Computed values

r2SCAN+rVV10 predicts that an isolated slab with 8 metal-atom layers built from bulk ferroelectric Pca21 ZrO2 in the (101) orientation (polarization along c, 2 F⁻ adsorbed on the positive surface and 2 O replaced by F on the negative surface per 37 Å² cell) (remark: the same calculation in HSE06 missed its lab check; the k-mesh can miss a band edge) has an ionisation energy (from the bulk band edge, polarization's positive face) of 7.67 eV and an ionisation energy (from the bulk band edge, polarization's negative face) of 5.89 eV.